## Zn_1 on clean InAs(110)
rev-vdW-DF2 results
remark: the same calculation in r2SCAN+rVV10 missed its lab check on barriers
lowest-barrier direction's hop activation energy: 0.365 eV
activation energy for adatom hopping in the second easiest direction: 0.521 eV

## amorphous Ga-Zn-O with Ga:Zn = 1:5, O atom (bonded to 1 Ga and 2 Zn; 3.63 Å from the defect) at interstitial H (charge -1; as a hydroxyl; nearest metals Zn at 2.3 Å, Zn at 2.3 Å, Ga at 2.4 Å, Zn at 2.4 Å and Zn at 2.6 Å)
LAK on r2SCAN geometries results
remark: such values missed their lab check; a learned potential made the glass; it may ionize in a larger cell; metals trap two of the electrons, and in HSE06 such forms are almost never as stable as charge +1
¹⁷O quadrupolar coupling constant C_Q: 3.98 MHz

## a Ge dangling bond (backed by two Ge and one O) near the interface of Al2O3 on Ge(001), 0.9 Å into the Ge from interface 1, the upper (001) face of Ge against Al2O3, total charge -1, reaction: Ge-H + H in a bond of the channel → bare Ge + H2
HISS results
remark: one path at one site in one model; the reactants have a lower arrangement; not checked against measurements
barrier for the forward reaction: 0.72 eV
reaction energy: -0.95 eV

## aqueous-phase silicon–nitrogen bond hydrolysis assisted by H3PO4 in silicon nitride modeled as the Si(NH2)3-NH2 cluster, 3 extra explicit H2O, [etchant] = 1 M, associative pathway
PBE0-D3(BJ)/SMD//B3LYP-D4 results
remark: this method missed its lab check
Gibbs free energy change at 25 °C from the separated reactants to transition state 1 (Si-O bond-forming step): -3.8 kJ/mol
Gibbs free energy of the first intermediate (adduct) relative to the separated reactants at 25 °C: -21.5 kJ/mol
G(INT2, adduct) − G(separated reactants) at 25 °C: -77.1 kJ/mol
free energy of the H-transfer transition state TS3 relative to the isolated reactants at 25 °C: -72.3 kJ/mol

## amorphous In-Ga-Zn-O (In:Ga:Zn = 1:4:1), O atom (bonded to 1 In, 1 Ga and 1 Zn; 3.29 Å from the defect) at interstitial H (charge -1; as H on metal; nearest metals Zn at 1.7 Å, Zn at 1.7 Å, Ga at 2.6 Å, Ga at 3.1 Å and In at 3.3 Å)
r2SCAN results
remark: such values missed their lab check; a learned potential made the glass; usually not the lowest form at this charge
¹⁷O quadrupolar coupling constant C_Q: 3.67 MHz
quadrupolar asymmetry: 0.48

## antiparallel CdCl2/SnSe2 heterobilayer with AbC AcB stacking (CdCl2 on top), bottom-up stacking notation, uppercase anions, strained into a commensurate 1×1 cell
rev-vdW-DF2 results
remark: not checked against measurements
computed energy band gap: 0.71 eV

## decomposition of SiH2Br2* to SiH2Br* and Br* on the Sc/Si-terminated (010) surface of ScSi indexed with c < a < b
harmonic transition-state theory on RPBE//rev-vdW-DF2 results
remark: a bond is so stretched that an adsorbate may be little more than its pieces; it probably has a faster way to split; no saddle was found on the path
log10 of the reverse rate constant in s⁻¹ at 300 °C, per site at unit coverages: 6.5

## HfO2:Al,Ta (6.25 and 6.25 cat%, respectively) in the monoclinic P21/c phase, in-plane cell vectors of the polar phase's (001) plane scaled by -2% biaxial strain, own orientation of lowest energy, one special quasi-random Hf28Al2Ta2O64 cell
r2SCAN+rVV10 results
remark: not checked against measurements
relative energy with respect to the ferroelectric Pca2_1 film: -39.9 meV per formula unit

## amorphous InGaZnO4 with 6.9 OH per nm², C atom (in C6H18N3Ta; bonded to 3 H and N; one of 6 alike) of the adsorbed product of the step O-H* + O-Ta(NMe2)4* → (O)2Ta(NMe2)3* + HNMe2 (earlier: Ta(NMe2)5 binds at O-H and loses NMe2 as HNMe2), coverage 0.86 per nm²
r2SCAN+rVV10 results
remark: one small patch, and a learned potential made the glass; the surface is metastable, as it has a lower form; the product may have lower forms
shortest C–H bond length: 1.09 Å
distance from C to its farthest bonded H neighbor: 1.10 Å
length of the C–N bond: 1.46 Å
Δz above the uppermost heavy atom of the adsorbate-free surface: 3.6 Å

## homogeneous gas reaction in which RuH2Cl2 and AlH3 swap ligands to yield RuH3Cl and AlH2Cl
CCSD(T)//ωB97X-D3(BJ) results
remark: not checked against measurements; a species has a lower, rearranged form; a species is a high-lying singlet, not what would really form
H(products) − H(reactants) at 298 K: -47.2 kJ/mol

## amorphous In-Ga-Zn-O (In:Ga:Zn = 3:2:1), O atom (bonded to 4 In; 3.58 Å from the defect) at interstitial H (charge +1; as a hydroxyl; nearest metals Zn at 2.4 Å, In at 2.5 Å, Zn at 2.5 Å, Ga at 2.6 Å and Zn at 2.7 Å)
r2SCAN results
remark: such values missed their lab check; a learned potential made the glass; the sign means little, as η is near 1
¹⁷O quadrupolar coupling constant C_Q: 2.39 MHz
quadrupolar asymmetry: 0.93

## ZB indium monophosphide, interstitial hafnium diffusion, path: the lowest for long-range travel, charge +2
HSE06 results
remark: the same calculation in r2SCAN missed its lab check
ΔVm (> 0 if the migration barrier rises under compression): -4.0 Å^3
rate of change of the diffusion barrier with equibiaxial tensile strain in the (001) plane, lowest value over orientations: 13 meV/%
rate of change of the diffusion barrier with equibiaxial tensile strain in the (001) plane, highest value over orientations: 21 meV/%
(∂Em/∂ε)_min over orientations, uniaxial stress along [110], tension positive: -19 meV/%
highest change in migration barrier per unit tensile strain over all orientations, uniaxial stress along [110]: 32 meV/%

## niobium trialuminide in I4/mmm, boron trapped by the aluminum vacancy, most stable of the nonequivalent Al vacancy sites
r2SCAN results
remark: not checked against measurements
log₁₀(N_vac/N_host) for a trapped B fraction of 0.5 at T = 100 °C: -31.2
log₁₀(N_vac/N_host) for a trapped B fraction of 0.5 at T = 400 °C: -18.0
log₁₀(N_vac/N_host) for a trapped B fraction of 0.5 at T = 800 °C: -11.9

## diamond cubic Si in Fd-3m, In on Si's site next to S on Si's site, in its lowest form at each charge
r2SCAN results
(+/0) thermodynamic transition level above the valence band edge: 0.61 eV
linear pressure coefficient of ε(+1/0) − E_VBM: -5 meV/GPa
pressure coefficient of the energy separation from the (+1/0) level up to the CBM: -13 meV/GPa

## initially bare Mo(211), after adsorbing 6.2 N per nm², 0.97 nm² cell
r2SCAN+rVV10 results
remark: r2SCAN+rVV10's magnetism here may be an artefact
average Bader charge, before surface modification, on surface Mo atoms that receive 1 added N: 0.05 e
mean Bader charge of surface Mo bonded to 1 added N, after modification: 0.37 e
mean Mo–Mo back-bond length before modification, for back bonds that stay intact, surface Mo bonded to 1 of the added N: 2.704 Å
mean Mo–Mo back-bond length after modification, intact back bonds of surface Mo bonded to 1 added N: 2.745 Å

## clean (-111)-oriented monoclinic HfO2 surface, surface Hf atom (bonded to 6 O, and to S of the adsorbate; 1.1 Å below the adsorbate-free surface's top heavy atom) beside intact adsorbed BuSH, adsorbed at a surface density of 0.76 × 10¹⁴ per cm²
r2SCAN+rVV10 results
shortest Hf–O bond length: 2.08 Å
distance from Hf to its farthest bonded O neighbor: 2.28 Å
Hf(surface)-S(adsorbate) bond distance: 2.78 Å

## bare AlN(10-10), surface N atom (bonded to 3 Al, and to C of the adsorbate; 0.1 Å below the adsorbate-free surface's top heavy atom) beside intact adsorbed CoCp(CO)2, coverage 1.08 per nm²
r2SCAN on r2SCAN+rVV10 geometries results
ground-state partial charge on N from Bader analysis: -1.96 e
Bader charge of N with the core hole (hole charge included): -1.57 e

## 4H-carborundum, beryllium–magnesium complex (Be_Si–Mg_Si), both defects at cubic (k) sites of the Si sublattice, net magnetic moment 0 μB at q = -2 and 1 μB at q = -3, not the lowest-energy form but a metastable one at q = -3
HSE06 results
remark: the spin is unsure; the pair isn't bound at some charges; such barriers missed their lab check, and real ones can be far lower
classical e⁻ capture barrier (CCD curve crossing, q_initial = -2): 0.18 eV
activation barrier for capture of an electron at charge -2, Marcus model: 0.57 eV

## wurtzite ZnO in P63mc, Al on Zn's site next to a vacancy of Zn, charge -1, C1 symmetry, local vibrational mode: the 5th highest of 7 found about its light atoms, in a phonon gap
r2SCAN results
remark: its lab check passed, but had no case like this; the defect has a further local mode, which wasn't calculated
harmonic vibrational frequency: 348 1/cm

## CH2CHC* → CHCHC* + H* on Al/Cu-terminated η2-CuAl(001) (axes b < c < a)
rev-vdW-DF2 results
remark: not checked against measurements
energy of reaction with all species adsorbed separately: 0.56 eV

## MoSi2 in I4/mmm, Hf on Mo's site, rich limits set by the pure elements or spontaneous vacancies, ignoring other compounds
RPBE on r2SCAN geometries results
remark: not checked against measurements; may not be converged with the cell's size
defect formation energy of dissolved Hf, Mo-rich chemical potentials, bulk Hf reference: 1.13 eV
defect formation energy of dissolved Hf, Si-rich chemical potentials, bulk Hf reference: -0.25 eV

## wurtzite GaN in P63mc, Al on Ga's site next to Be on Ga's site, charge -1, atom: Al with 4 N at 1.88 to 1.93 Å, part of the defect
HSE06 ΔSCF on r2SCAN geometries results
remark: such values missed their lab check, which had only other elements
Al 2p BE shift referenced to the aluminum-on-gallium defect with charge 0: -0.47 eV

## the reaction CCHCHCHCHC* → CCHCHCHCC* + H* on Pt(111)
RPBE//rev-vdW-DF2 results
remark: not checked against measurements
energy of reaction with all species adsorbed separately: 0.56 eV

## In adatom defect on a suspended 1T-ZrSe2 monolayer
dielectric-dependent range-separated hybrid r2SCAN results
remark: a shallow level, mostly set by the cell's size; depends on the cell's size; such values missed their lab check
(+/0) thermodynamic transition level above the valence band edge: 1.28 eV
donor ionization energy (+/0): 0.54 eV
(+1/0) transition level referenced to vacuum: -5.22 eV